Calculated properties

compound	space group	theory	result
AuAsSe	Pca2_1, orthorhombic	r2SCAN+rVV10	rms displacement at 298 K (Au, a) 0.156 Å; rms displacement at 298 K (Au, b) 0.084 Å; rms displacement at 298 K (Au, c) 0.083 Å; rms displacement at 298 K (As, a) 0.131 Å; rms displacement at 298 K (As, b) 0.094 Å; rms displacement at 298 K (As, c) 0.099 Å
Ba3Si2As4	C2/c, monoclinic	r2SCAN+rVV10	rms displacement at 298 K (Ba, a) 0.112 Å; rms displacement at 298 K (Ba, b) 0.108 Å; rms displacement at 298 K (Ba, c) 0.122 Å; rms displacement at 298 K (Si, a) 0.091 Å; rms displacement at 298 K (Si, b) 0.095 Å; rms displacement at 298 K (Si, c) 0.099 Å
ordered Sr0.75Ca0.25Se	Cmmm, orthorhombic	r2SCAN+rVV10	rms displacement at 298 K (Se, a) 0.094 Å; rms displacement at 298 K (Se, b) 0.095 Å; rms displacement at 298 K (Se, c) 0.094 Å
Ca10(O2)(PO4)6	P-3, trigonal	DFT-r2SCAN	rms displacement at 298 K (Ca, c) 0.078 Å; rms displacement at 298 K (Ca, perpendicular to c) 0.091 Å; rms displacement at 298 K (P, c) 0.070 Å; rms displacement at 298 K (P, perpendicular to c) 0.071 Å; rms displacement at 298 K (O, c) 0.101 Å; rms displacement at 298 K (O, perpendicular to c) 0.104 Å
NaLiSe	Pnma, orthorhombic	DFT-r2SCAN	rms displacement at 298 K (Na, a) 0.134 Å; rms displacement at 298 K (Na, b) 0.136 Å; rms displacement at 298 K (Na, c) 0.140 Å; rms displacement at 298 K (Li, a) 0.137 Å; rms displacement at 298 K (Li, b) 0.128 Å; rms displacement at 298 K (Li, c) 0.132 Å
Rb2Pd3S4	Fddd, orthorhombic	DFT-r2SCAN	rms displacement at 298 K (Rb, a) 0.179 Å; rms displacement at 298 K (Rb, b) 0.177 Å; rms displacement at 298 K (Rb, c) 0.170 Å; rms displacement at 298 K (Pd, a) 0.113 Å; rms displacement at 298 K (Pd, b) 0.118 Å; rms displacement at 298 K (Pd, c) 0.146 Å
LiGeNbO5	Pnma	DFT-r2SCAN	rms displacement at 298 K (Li, a) 0.198 Å; rms displacement at 298 K (Li, b) 0.164 Å; rms displacement at 298 K (Li, c) 0.134 Å; rms displacement at 298 K (Ge, a) 0.076 Å; rms displacement at 298 K (Ge, b) 0.065 Å; rms displacement at 298 K (Ge, c) 0.066 Å
ZnMnAl4Se8	P-4	r2SCAN+rVV10	rms displacement at 298 K (Se, c) 0.104 Å; rms displacement at 298 K (Se, perpendicular to c) 0.102 Å
LuBi2O4Br	P4/mmm, tetragonal	DFT-r2SCAN	rms displacement at 298 K (Lu, c) 0.088 Å; rms displacement at 298 K (Lu, perpendicular to c) 0.071 Å; rms displacement at 298 K (Bi, c) 0.077 Å; rms displacement at 298 K (Bi, perpendicular to c) 0.073 Å; rms displacement at 298 K (O, c) 0.095 Å; rms displacement at 298 K (O, perpendicular to c) 0.080 Å
Fe2InSnO6	P1, triclinic	r2SCAN+U	rms displacement at 298 K (Fe, a) 0.067 Å; rms displacement at 298 K (Fe, b) 0.068 Å; rms displacement at 298 K (Fe, c) 0.074 Å; rms displacement at 298 K (In, a) 0.062 Å; rms displacement at 298 K (In, b) 0.062 Å; rms displacement at 298 K (In, c) 0.071 Å
La2Mn2O3Se2	I4/mmm	DFT-r2SCAN	rms displacement at 298 K (Se, c) 0.089 Å; rms displacement at 298 K (Se, perpendicular to c) 0.098 Å
BiMg2ZrO6	R3, rhombohedral	DFT-r2SCAN	rms displacement at 298 K (O, c) 0.083 Å; rms displacement at 298 K (O, perpendicular to c) 0.075 Å
Sr2BN2Br	R-3m, rhombohedral	DFT-r2SCAN	rms displacement at 298 K (Sr, c) 0.118 Å; rms displacement at 298 K (Sr, perpendicular to c) 0.101 Å; rms displacement at 298 K (B, c) 0.107 Å; rms displacement at 298 K (B, perpendicular to c) 0.102 Å; rms displacement at 298 K (N, c) 0.107 Å; rms displacement at 298 K (N, perpendicular to c) 0.117 Å
NiRhF6	R-3, rhombohedral	r2SCAN+U	rms displacement at 298 K (Ni, c) 0.080 Å; rms displacement at 298 K (Ni, perpendicular to c) 0.084 Å; rms displacement at 298 K (Rh, c) 0.071 Å; rms displacement at 298 K (Rh, perpendicular to c) 0.076 Å; rms displacement at 298 K (F, c) 0.109 Å; rms displacement at 298 K (F, perpendicular to c) 0.104 Å
Zn2GeS4	I-42m, tetragonal	DFT-r2SCAN	rms displacement at 298 K (Zn, c) 0.111 Å; rms displacement at 298 K (Zn, perpendicular to c) 0.105 Å; rms displacement at 298 K (Ge, c) 0.084 Å; rms displacement at 298 K (Ge, perpendicular to c) 0.094 Å; rms displacement at 298 K (S, c) 0.102 Å; rms displacement at 298 K (S, perpendicular to c) 0.097 Å
ZrCo2Si2	I4/mmm	DFT-r2SCAN	rms displacement at 298 K (Zr, c) 0.068 Å; rms displacement at 298 K (Zr, perpendicular to c) 0.062 Å; rms displacement at 298 K (Co, c) 0.063 Å; rms displacement at 298 K (Co, perpendicular to c) 0.054 Å; rms displacement at 298 K (Si, c) 0.059 Å; rms displacement at 298 K (Si, perpendicular to c) 0.061 Å